According to rev-vdW-DF2, an antiparallel bilayer of GaSe-type AlSe in AbbA AccA stacking (bottom-up stacking notation, uppercase anions) (remark: not checked against measurements; sensitive to the choice of valence shells) has an energy difference from the AbbA BaaB stacking of 62.81 meV per unit cell and an interlayer spacing d (between the facing atomic planes) of 3.858 Å.

At the DD-PBE0 on HSE06 geometries level, a pair made of an yttrium-for-aluminum substitution and a boron-for-aluminum substitution in aluminium nitride (AlN) (charge -1, spin 1/2, about Cs symmetry, nucleus: Al with 4 N at 1.88 to 1.92 Å and 1 B at 2.39 Å, 2.39 Å from the atom with the most spin, mean of 2 alike) (remark: the isotropic part lacks core polarization) shows an isotropic ²⁷Al HFCC of -8.42 MHz and a ²⁷Al dipolar hyperfine coupling b (A∥ = a_iso + 2b) of 7.68 MHz.

At the rev-vdW-DF2 level, an ordered monolayer of the alcohol C10H5F17O (R-OH → RO* + H*, R = 1H,1H,2H,2H-perfluorodecyl, H* on a surface anion) on bare monoclinic HfO2(001) (2.53 molecules per nm², 2 per cell) (remark: not checked against measurements; the surface may rebuild to a lower form) shows a per-molecule reaction energy ΔEr (from the uncoated surface and gaseous reactant, ΔEr < 0 favorable) of -2.91 eV and a ΔE_rxn per unit area (vs uncoated surface + gas, negative if exothermic) of -7.3 eV/nm².

According to r2SCAN+rVV10, the Nb adatom defect in free-standing monolayer WSe2 (2H phase) (remark: the same atoms are lower as another defect; not checked against measurements) has a binding energy of the free neutral atom to the sheet (positive if bound) of 1.71 eV.

According to PBEsol on rescaled r2SCAN geometries, decohesion between adjacent (0001) planes in vanadium disilicide (VSi2) (P6_222) (C40 crystal, both fracture surfaces (V+Si)-terminated, layer spacing 2.11 Å at the cleavage plane) (remark: not checked against measurements; may be of another magnetic state) has a relaxed cleavage energy (sum over both faces, 1×1 cell) of 4.78 J/m², an unrelaxed cleavage energy (total for both faces) of 4.92 J/m² and an ideal cleavage strength (rigid separation, estimated at the opening where the r2SCAN stress peaks) of 39.6 GPa.

According to DFT-r2SCAN, B on Si's site next to C on Si's site in 3C-SiC (F-43m) (in its lowest form at each charge) (remark: not checked against measurements) has an Ω_rel for q = +1 with EF at the valence-band maximum of -12.6 Å3, a charge-state +1 relaxation volume, Fermi level pinned to the conduction band edge of -13.1 Å3, a lowest (most negative or least positive) strain derivative of the formation energy among defect orientations, (001) biaxial tension, charge state +1, Fermi level at the valence band maximum of 241 meV/%, a largest (most positive) strain derivative of the formation energy among defect orientations, (001) biaxial tension, charge state +1, Fermi level at the valence band maximum of 242 meV/%, a minimum ∂E_form/∂ε over orientations, uniaxial tension along [110] with lateral relaxation, charge state +1, Fermi level at Ev of 87 meV/% and a formation energy change per unit tensile strain under [110] uniaxial stress, highest value over orientations, q = +1, EF at the valence band maximum of 170 meV/%.

According to LAK ΔSCF on r2SCAN geometries, an O atom (neighbours Zn at 1.99 Å (which has 4 O), In at 2.14 Å (6 O), In at 2.21 Å (5 O), In at 2.44 Å (6 O); 2.55 Å from the defect) at an O vacancy holding one H (charge -1; as H on metal; the missing O was bonded to 1 In and 2 Zn; nearest metals Zn at 1.6 Å, Zn at 1.8 Å, In at 1.8 Å, In at 2.8 Å and Zn at 2.8 Å) in amorphous oxide with a metal composition of In:Ga:Zn = 1:1:4 (remark: not checked against measurements; a learned potential made the glass; metals trap two of the electrons, and in HSE06 such forms are almost never as stable as charge +1; without the cell's charged background, about 0.2 eV higher per unit of positive charge) has an O 1s core-level binding energy shift relative to the O average in the defect-free film of -0.75 eV.

At the HISS level, an O vacancy with 2 N in place of 2 O beside it near the interface of amorphous HfO2 on amorphous In2O3 (z = 6.5 Å into amorphous In2O3, with z = 0 at interface 1) (remark: one site in one model; one charge is only metastable; the glass itself may hold the carrier; involves a charge at which two N have bonded as N2 or its anion; the defect moves or rebonds away from this site; includes a wider rearrangement of the stack; the same calculation in HSE06 missed its lab check) shows a thermodynamic transition level ε(+5/+4) relative to the valence band maximum of amorphous In2O3 of 3.01 eV.

At the LAK on r2SCAN geometries level, a Zn atom (bonded to 4 O at 1.95 to 2.05 Å) in a-InZnO (In:Zn = 1:1) (pristine structure from quench run 7) (remark: such values missed their lab check; a learned potential made the glass; the sign means little, as η is near 1) shows a ⁶⁷Zn quadrupole coupling C_Q (eQV_zz/h) of 17.1 MHz.

At the transition-state theory on r2SCAN+rVV10 level, the reaction Al-O + NH3 → Al-NH2 + H-O of one molecule with one Al-O bond in Al2SiO5 (amorphous) (at one representative 1.8 Å Al–O bond, attacked Al coordinated by 4 O, leaving O by 1 Si and 2 Al at 92° and 138° to that bond) (remark: not checked against measurements; a learned potential made the glass; other bonds change too; may be several orders of magnitude too high; the search is unsure in glasses with a metal; rough, as the saddle's unstable mode wasn't resolved; no tunnelling or back reaction) shows a log10 of the first-order rate constant in s⁻¹ at 25 °C for a molecule adjacent to the bond of -34.1 and a decadic logarithm of the rate in s⁻¹, normalised per bond, with the dissolved molecules in equilibrium with 1 bar of gas at 25 °C of -41.8.

At the r2SCAN with semicore states level, an O atom (bonded to 1 Ga and 2 Zn at 1.80 to 1.98 Å) in amorphous Ga-Zn oxide (Ga:Zn = 1:5) (defect-free, quenched sample 3) (remark: such values missed their lab check; a learned potential made the glass) shows a ¹⁷O quadrupole coupling C_Q (eQV_zz/h) of 4.84 MHz.

According to HSE06 on r2SCAN geometries, an O atom (bonded to 1 In, 1 Ga and 2 Zn; 3.04 Å from the defect) at an O vacancy (charge 0; the missing O was bonded to 3 In; nearest metals In at 1.8 Å, In at 2.0 Å, In at 2.5 Å, Zn at 3.4 Å and Ga at 3.5 Å) in amorphous In-Ga-Zn oxide (In:Ga:Zn = 2:3:1) (remark: such values missed their lab check; a learned potential made the glass; the sign means little, as η is near 1) has a ¹⁷O quadrupole coupling C_Q (eQV_zz/h) of -2.01 MHz.

At the DFT-r2SCAN level, Pd on Al's site in Ga3AlP4 (P-43m) (an ordered alloy) shows a palladium Bader net charge at a total defect charge of +2 of 0.02 e, a palladium Bader net charge at a total defect charge of -2 of -0.13 e and a palladium Bader net charge at a total defect charge of -3 of -0.26 e.

At the ωB97M-V//ωB97X-D3(BJ) level, the gas-phase dissociative electron attachment e⁻ + CoCp(CO)(py) → Co(CO)(py)⁻ + Cp (py: pyridine) (remark: not checked against measurements; a ground state's spin is unsure; spin-contaminated) shows a minimum energy thermochemically required for the reaction at 0 K of 2.21 eV.

According to r2SCAN on r2SCAN+rVV10 geometries, a surface O atom (bonded to H and 3 Zn; level with the adsorbate-free surface's top heavy atom) beside the adsorbed product of the step MeOH → OMe* + H* (MeOH dissociates at a bond to H) on wurtzite (B4) ZnO with a bare (10-10) surface (areal coverage of 0.75 per square nanometer) (remark: the product may have lower forms) has an O Bader charge (ground state) of -1.30 e and a Q_Bader of O (final state, incl. core-hole charge) of -0.85 e.

According to PBEsol + Landauer transport, the fcc Rh(111) / Ti-terminated C49 TiSi2(010) junction (stacking from bottom to top, 12:6 coincidence cell, strain ≤ 1.8%, close-packed rows rotated by 14° from one crystal to the next) (remark: the same calculation in r2SCAN missed its lab check on sharp joins of pure metals; an idealized interface) has a specific resistance (resistance × area) of 6.85 fΩ m², a mean probability of electron backscattering into the lower Rh for incidence from that side of 95.1 %, a ⟨R⟩ from the top TiSi2 side of 52.8 % and a specific Landauer conductance (per unit area) of 0.1080 ×10¹⁵ S/m².

According to transition-state theory on HSE06-D3(BJ)//r2SCAN+rVV10, the reaction O-SiH2(NHtBu)* + N2O → O-SiH(NHtBu)(OH)* + N2 (oxidant's insertion; following O-H* + SiH2(NHtBu)2 → O-SiH2(NHtBu)* + tBuNH2; the grafted Si is bonded to one O of the surface) on (101) face of α-cristobalite (SiO2) bearing 4.9 single silanols (≡Si–OH) per square nanometre (simulation cell of area 1.63 nm²) (remark: not checked against measurements; a lower path may exist) has a log10(r/s⁻¹) per free site from the gas at 1 Torr and 100 °C of -22.6, a log10(r/s⁻¹) per free site from the gas at 1 Torr and 200 °C of -17.1, a log10(r/s⁻¹) per free site from the gas at 1 Torr and 300 °C of -13.5, a log10(r/s⁻¹) per free site from the gas at 1 Torr and 400 °C of -10.9, a base-10 logarithm of the forward reaction rate constant (s⁻¹) from the adsorbed complex at 100 °C of -15.6 and a base-10 logarithm of the forward reaction rate constant (s⁻¹) from the adsorbed complex at 200 °C of -9.5.

According to r2SCAN+rVV10, the reaction P-O + CH3OH → P-OCH3 + H-O of one molecule with one P-O bond in glassy phosphosilicate network of composition Si32P4O74 with 0.125 P atoms per Si (a single 1.59 Å bond, picked for its low product energy, between the attacked P (bound to 4 O) and the leaving O (bound to 2 P, bond angle 132°)) (remark: this method missed its lab check on reaction energies; the glass is a bond-switching model) has a Gibbs free energy of reaction at 25 °C with each gas at 1 bar of -0.31 eV, a Gibbs free energy of reaction at 400 °C with each gas at 1 bar of 0.40 eV and a Gibbs free energy of reaction at 900 °C with each gas at 1 bar of 1.31 eV.

At the rev-vdW-DF2//r2SCAN+rVV10 level, the reaction F(g) → F(surface) on initially clean Pd(111) after adsorption of 15.3 F atoms per nm² (cell area 0.79 nm²) (remark: r2SCAN+rVV10 missed its lab check; a rebuilt layer, which a real surface needn't reach; its electronic state is in doubt; r2SCAN+rVV10's magnetism here may be an artefact) shows an average ΔE of reaction over the coverage range from zero to the present coverage of -3.13 eV.

According to DFT-PBEsol, a sheet of NbOI2-type NbOClBr, Cl side up and Br side down (in a form with the cell's two metals shifted opposite ways, on its own relaxed lattice) (remark: not checked against measurements) has a relative energy (polar phase set to zero) of 3.64 meV per 8-atom cell.

According to rev-vdW-DF2, the transition-state structure for O diffusing into ZrSi2(021) (Si termination) (axes c < a < b, the most weakly bound atom of an adsorbed layer of 9.8 O atoms/nm² (6 per cell), with the others left on the surface, between its most stable site up to 2.58 Å deep and that 2.58 to 5.16 Å deep) has a height of O relative to the top atomic plane of the clean surface of -3.31 Å, a d_min(O–Si) of 1.67 Å, a d_min(O–Zr) of 2.20 Å, a distance d_O–O to the nearest neighbouring O of the overlayer of 3.83 Å and a q_Bader(O) of -1.51 e.

At the r2SCAN+rVV10 level, the band of the skeletal bend at N bonded to two C and two Ru (mixed with the rock of CH3 bonded to N; symmetric Ru-N stretch of N bonded to two C and two Ru; the higher in wavenumber of 2 such; one mode per cell) at the reacting site after the step SiMe3* → SiMe2* + Me* (earlier: SiMe3(NMe2) dissociates at its bond to NMe2) on Ru(0001) with no preadsorbed species (simulation cell of 1.0 nm²) (remark: the product may have lower forms) shows a contribution of the assigned motion to the band of 50 %.

According to ωB97M-V on a saddle from the learned potential OrbMol-v2, the gas-phase oxidative addition Ru(CH3)Cp(CO) + Cl2 → Ru(CH3)CpCl2(CO) (remark: not checked against measurements; DFT didn't confirm this saddle) has a singlet transition-state energy without ZPE relative to the free reactants of -78.2 kJ/mol.

At the rev-vdW-DF2 level, the reaction SiCl2N(CH3)2* → N(CH3)2* + SiCl2* on Mo/Si-terminated tetragonal MoSi2(110) (remark: this method missed its lab check) shows a barrier height from the adsorbed reactant to the transition state of 0.95 eV.